First-principles data

Formula; Case; Method; Remark; Result
hydroxylated α-Al₂O₃(0001) with a bridging OH density of 15.3 nm⁻²; band of the antisymmetric C-H stretch of CH3 bonded to Si (6 modes per cell) at the reacting site after the step O-H* + SiMe3(NMe2) → O-SiMe3* + HNMe2, 1.4 nm² cell; PBEsol; "such values missed their lab check in r2SCAN+rVV10; the product may have lower forms"; intensity-weighted average harmonic wavenumber 3028 cm^-1
amorphous HfO₂ surface with an OH density of 6.7 nm⁻²; "reaction O-[C3H9Si]* + MoO2Cl2 → O-MoOCl2(O[C3H9Si])* at a full inhibitor layer of (dimethylamino)trimethylsilane (bound by SiMe3(NMe2) + H* → SiC3H9* + C2H7N; 2.5 per nm²), 1.19 nm² cell"; r2SCAN+rVV10; "an unconfirmed saddle; one patch of a glass that a learned potential made"; "Bader charge of the reacting Si atom at the transition state 3.02 e; Bader charge of the reacting Mo atom at the transition state 2.61 e"
amorphous phase of InGaZnO₄ (3 K/ps quench); "O atom (bonded to 1 In, 1 Ga and 1 Zn; to 2 In, 1 Ga and 1 Zn without the defect; 2.92 Å from the defect) at an O vacancy (charge +2; the missing O was bonded to 1 In, 1 Ga and 1 Zn; nearest metals Zn at 2.3 Å, Zn at 2.8 Å, Ga at 3.0 Å, Ga at 3.0 Å and In at 3.2 Å)"; r2SCAN; "not checked against measurements; a learned potential made the glass; without the cell's charged background, about 0.2 eV higher per unit of positive charge; with the core hole its sign may differ"; "initial-state oxygen 1s core-electron binding energy minus its mean value in the film without defects 0.04 eV; O 1s binding energy shift in the initial-state approximation, relative to the same atom without the defect -0.34 eV"
Si3H8 adsorbed on Si-terminated tetragonal WSi2(112); -; rev-vdW-DF2; this method missed its lab check on binding energies; "Gibbs adsorption energy within the harmonic approximation at 200 °C and 10 Pa 0.68 eV; Gibbs adsorption energy within the harmonic approximation at 300 °C and 10 Pa 0.92 eV; Gibbs adsorption energy within the harmonic approximation at 400 °C and 10 Pa 1.16 eV"
rutile TiO2 with 1 Al for Ti and 1 interstitial Li in 8 formula units; lowest arrangement found, stress-free, space group P1, the ideal rutile cell's axes a ≤ b, single domain at 0 K and fixed strain; r2SCAN+rVV10 with PBEsol's Born charges and ε∞; "this method missed its lab check; the cell is polar, so this may be a frozen ferroelectric's response; undoped rutile TiO2 comes out much too soft"; "average total (electronic + ionic) dielectric constant 75.4; static dielectric constant ε_0 in the a direction 54.5; static dielectric constant along b 70.6; static dielectric constant along c 101"
gas-phase dissociation Co(MeCp)H → Co(MeCp) + H; -; PBE0-D3(BJ)//ωB97X-D3(BJ); not checked against measurements; bond dissociation energy (BDE) at 0 K 3.00 eV
electron-attachment-induced SiH₃ loss from gas-phase Te(SiH₃)Cl giving TeCl⁻; -; PBE0-D3(BJ)//ωB97X-D3(BJ); not checked against measurements; thermochemical threshold at 0 K 0.24 eV
bcc W(110) / one sheet of 2H-MoS2 / bcc W(110) junction; listed from the bottom up, matched at 6:5:6 surface cells, strained by up to 1.2%, each crystal's close-packed rows turned from the last one's by 19° then 19°, taking the sheet's zigzag rows; r2SCAN+rVV10; "the same calculation in r2SCAN missed its lab check; an idealized interface"; work of adhesion (between the 2H-MoS2 and the upper W) 1.95 J/m²
lone Co adatom on Cl/Si(111) with every first-layer Si atom bearing one Cl; -; rev-vdW-DF2; "the same calculation in r2SCAN+rVV10 missed its lab check on metal adatoms; the adatom is metastable, as it's lower once it enters or rearranges the surface; it lies within the top layers, so is no ordinary adatom"; adsorption energy referenced to the isolated gas-phase atom (negative if bound) -3.686 eV
Al(acac)(CH3)2 adsorbed on Al-terminated RuAl(100); acac: acetylacetonate; r2SCAN+rVV10//rev-vdW-DF2; the same calculation in rev-vdW-DF2 missed its lab check on binding energies; "Gibbs adsorption energy within the harmonic approximation at 200 °C and 10 Pa -1.07 eV; Gibbs adsorption energy within the harmonic approximation at 300 °C and 10 Pa -0.74 eV; Gibbs adsorption energy within the harmonic approximation at 400 °C and 10 Pa -0.41 eV"
elementary step cyclo[CCH(O)CH₂CH₂CCHCH₂CH₂]* → cyclo[CCH(O)CH₂CH₂CCHCH₂CH]* + H* on the Rh(111) surface; -; optB88-vdW//rev-vdW-DF2; not checked against measurements; reaction energy relative to isolated adsorbed species, without coadsorbate interactions -0.34 eV
amorphous In-Zn oxide (In:Zn = 1:2); O atom (bonded to 1 In and 3 Zn at 1.94 to 2.14 Å) (the lower in coupling of 2 such), defect-free, quenched sample 2; r2SCAN with semicore states; "such values missed their lab check; a learned potential made the glass"; ¹⁷O quadrupole coupling C_Q (eQV_zz/h) 2.89 MHz
BCl₃ on the bare (110) surface of rutile SnO₂; coverage 0.78 per nm², reacted: split into BCl2 (on O and Sn) and Cl (on Sn), 1 B-Cl bond opened; HSE06-D3//r2SCAN+rVV10; "not checked against measurements; depends on the slab's thickness; other products may be lower"; reactive adsorption energy relative to the gas-phase molecule (negative = exothermic) -3.30 eV
α-cristobalite SiO₂(101) with 4.9 Q³ silanols/nm²; "C atom (in C6H17HfN2Se; bonded to 3 H and C; one of 2 alike) of the adsorbed product of the step O-Hf(NEtMe)3* + H2Se → O-Hf(NEtMe)2(SeH)* + HNEtMe (earlier: Hf(NEtMe)4 binds at O-H and loses NEtMe as HNEtMe), coverage 0.61 per nm²"; PBEsol ΔSCF on r2SCAN+rVV10 geometries; "its lab check passed, but had no case like this; the product may have lower forms"; C 1s XPS peak position on a binding-energy scale zeroed at the adsorbate-free surface's vacuum level and calibrated with one measured line 289.69 eV
bare W(110); ordered monolayer of the carboxylic acid C3H6O2 (R-COOH → RCOO* + ½ H2, R = ethyl); BEEF-vdW on rev-vdW-DF2 geometries; "not checked against measurements; a small difference, which magnifies errors"; differential reaction energy per molecule from 4.04 to 4.72 molecules/nm² (negative = favorable) -2.6 eV
zinc-blende InP; Re dopant on an In site; r2SCAN+rVV10 with HSE06 band edges; a charge may not be stable; most positive thermodynamically stable charge state 2 e